Simulation summary

Crystal & Space group & Method & Result \\
\hline
TlTaO4 & P2/c & r²SCAN & volume 12.8 Å³/atom \\
bismuth aluminum sulfide BiAlS3 & C2/m & r2SCAN+rVV10 & formation energy -0.80 eV/atom \\